Crystal	Space group	System	Theory	Result
orthorhombic MgCoGaO$_4$	Imma, No. 74	-	hybrid DFT (HSE06)	computed minimum direct energy gap 3.44 eV
trigonal MgRh$_2$Sn$_2$(0001)	P$\bar{3}$m1, No. 164	-	DFT (r2SCAN)	work function φ 4.7 eV
rhombohedral Mg$_2$Be$_{17}$	R$\bar{3}$m, No. 166	-	DFT (r2SCAN)	formation energy 0.1 eV/atom
trigonal Cd$_2$ZnTeSe$_2$(01$\bar{1}$3)	P3m1, No. 156	-	r2SCAN+rVV10	surface energy σ 0.5 J m⁻²
orthorhombic WCo$_6$Pt	Amm2, No. 38	-	DFT (r2SCAN)	incompressibility 224 GPa
monoclinic Cs$_2$GeCl$_4$(2 0 $\bar{1}$)	C2/m, No. 12	another termination	r2SCAN+rVV10	surface energy σ 0.2 J m⁻²
orthorhombic lithium orthotantalate (Li$_3$TaO$_4$)	Pmn2$_1$, No. 31	-	DFT (r2SCAN)	density ρ 4.94 g cm⁻³; signed distance to the hull of all other phases (positive above) 42 meV/atom; E$_{coh}$ per atom 5.67 eV/atom
orthorhombic Na$_2$ZnH$_2$Te	Pmmn, No. 59	-	r2SCAN+rVV10	shear modulus of elasticity 15 GPa; Young's modulus E 37 GPa